r2SCAN with semicore states gives the 24 In atoms in reduced-density amorphous InGaZnO$_{4}$ (ρ = 5.53 g cm⁻³) (quenched sample no. 1, free of defects) (remark: such values missed their lab check, which had only other elements; a learned potential made the glass) a mean size of the quadrupole coupling C_Q of ¹¹⁵In (over all) of 224 MHz, a mean size of the quadrupole coupling C_Q of ¹¹⁵In (over the 11 bonded to 5 O) of 246 MHz and a mean size of the quadrupole coupling C_Q of ¹¹⁵In (over the 13 bonded to 6 O) of 206 MHz.